When NaNbS2 (No. 187) is calculated with PBEsol+DMFT, the largest long-lived d-shell local moment in the paramagnetic state is 0.000 μB and the instantaneous d-shell moment (maximum over sites) is 1.657 μB.
We ran PBEsol+DMFT on Fe5Co2Ni (No. 22) and found that its largest long-lived d-shell local moment in the paramagnetic state is 1.514 μB, its instantaneous d-shell moment (maximum over sites) is 2.263 μB and its ratio of the quasiparticle effective mass to the band mass is 2.967.
We ran PBEsol+DMFT on CrMoAs2 (Pmc21) and found that its largest long-lived d-shell local moment in the paramagnetic state is 1.072 μB, its instantaneous d-shell moment (maximum over sites) is 2.260 μB and its ratio of the quasiparticle effective mass to the band mass is 1.760.
We ran PBEsol+DMFT on NiB4 (No. 166) ((0001) plane strained biaxially by +0.8%) and found that its largest long-lived d-shell local moment in the paramagnetic state is 0.038 μB, its instantaneous d-shell moment (maximum over sites) is 1.051 μB and its ratio of the quasiparticle effective mass to the band mass is 1.058.